Simulation summary

| crystal | case | theory | remark | ⁴³Ca hyperfine tensor eigenvalue of smallest absolute value [MHz] | middle principal ⁴³Ca hyperfine interaction constant by absolute value [MHz] | ⁴³Ca hyperfine tensor eigenvalue of largest absolute value [MHz] |
|---|---|---|---|---|---|---|
| C-type Y2O3 | complex of a Ca dopant on an Y site and a Hf dopant on an Y site, charge +1, spin 1/2, on the Y site with 6 O at a mean 2.28 Å and the Y site with 6 O at a mean 2.28 Å, about C1 symmetry, nucleus: Ca with 6 O at 2.34 to 2.51 Å, part of the defect, 2.51 Å from the atom with the most spin | HSE06 | the isotropic part lacks core polarization | -0.39 | 1.21 | 1.30 |